DFT results

Calculations on orthorhombic Li$_8$P$_2$Se [Immm] with DFT (r2SCAN) yield a hole effective mass along [100] of 0.30 mₑ, a hole mass along the b-axis of 1.0 mₑ and a c-axis hole effective mass of 11 mₑ.

Calculations on monoclinic KBaBP$_2$O$_8$ [Cc] with DFT (r2SCAN) yield a hole mass along the b-axis of 26 mₑ.

With DFT (r2SCAN), we obtain for BaBiAlO4 [P21/m] a hole mass along the b-axis of 6.8 mₑ, a hole mass 14° off the a-axis of 8.0 mₑ and a hole effective mass at 14° from the normal to the ab plane of 27 mₑ.

Calculations on LaUSe4 [C2/m] with r2SCAN+rVV10 yield a hole effective mass at 5° from the normal to the ab plane of 3.8 mₑ, a hole mass 5° off the a-axis of 5.0 mₑ and a hole mass along the b-axis of 8.3 mₑ.

With r2SCAN+rVV10, we obtain for triclinic C$_{16}$H$_4$F$_{10}$N$_4$ [P$\bar{1}$] a [1$\bar{1}$0] hole mass of 0.95 mₑ.

With DFT (r2SCAN), we obtain for tetragonal AcZn$_2$PN$_4$ [I$\bar{4}$2m] a m* of holes parallel to the (001) plane of 0.80 mₑ and a c-axis hole effective mass of 0.87 mₑ.

With DFT (r2SCAN), we obtain for rhombohedral Rb$_2$Mg(TeO$_3$)$_2$ [R$\bar{3}$m] a m* of holes parallel to the (001) plane of 5.2 mₑ and a c-axis hole effective mass of 5.6 mₑ.

Calculations on Fr2AmO4 [I4/mmm] with DFT (r2SCAN) yield a m* of holes parallel to the (001) plane of 3.3 mₑ.

Calculations on monoclinic C$_8$H$_{20}$N$_2$O$_2$S [C2/c] with r2SCAN+rVV10 yield a hole mass along the b-axis of 28 mₑ and a hole effective mass along [100] of 42 mₑ.

Calculations on rhombohedral cesium lanthanum yttrium sulfide Cs$_4$La$_3$YS$_8$ [R$\bar{3}$m] with r2SCAN+rVV10 yield a m* of holes parallel to the (001) plane of 1.2 mₑ and a c-axis hole effective mass of 2.7 mₑ.

Calculations on tetragonal LaZnPO [P4/nmm] with DFT (r2SCAN) yield a m* of holes parallel to the (001) plane of 0.38 mₑ and a c-axis hole effective mass of 2.6 mₑ.

Calculations on wurtzite-stannite Cu$_2$MnSiSe$_4$ with DFT (r2SCAN) yield a hole effective mass along [100] of 0.56 mₑ, a c-axis hole effective mass of 2.4 mₑ and a hole mass along the b-axis of 2.9 mₑ.